Calculated properties

Si₂GeSn in #160, neutral tin self-interstitial, pure-element reservoirs, 52-atom supercell
functional: MACE-MPA-0 (machine-learned potential)
formation energy: 2.84 eV

Ga₄TeSe₃ in #156, neutral gallium antisite on the tellurium site, pure-element reservoirs, 32-atom supercell
functional: DFT-LDA
remark: doubtful: it includes the strain energy of another functional's geometry
formation energy: 2.69 eV

KReO4 in C2/c, neutral H interstitial, 24-atom cell, from the pure elements
functional: r²SCAN
remark: doubtful: it includes the strain energy of another functional's geometry
formation energy: 0.95 eV

silica (SiO₂) in #1, neutral oxygen monovacancy (site 4 of 8), 24-site supercell, μ_Si at the Si-rich limit
functional: r²SCAN
remark: doubtful: it includes the strain energy of another functional's geometry
formation energy: 1.62 eV

AlAgRhRu in #216, neutral ruthenium monovacancy, pure-element reservoirs, 32-atom supercell
functional: r²SCAN
formation energy: -0.61 eV

calcium magnesium silicide (CaMgSi) in #62, neutral magnesium monovacancy, pure-element reservoirs, 24-atom supercell
functional: r²SCAN
remark: doubtful: it includes the strain energy of another functional's geometry
formation energy: 2.00 eV

WNbSe₄ in #187, neutral tungsten monovacancy, pure-element reservoirs, 24-atom supercell
functional: PET-OMat-S (machine-learned potential)
remark: doubtful: it includes the strain energy of another functional's geometry
formation energy: 4.31 eV

Pt6GaSn in P4/mmm, neutral Pt vacancy (next to 8 Pt and 4 Sn), 32-atom cell, from the pure elements
functional: PET-MAD-S 1.6 (machine-learned potential)
formation energy: 0.87 eV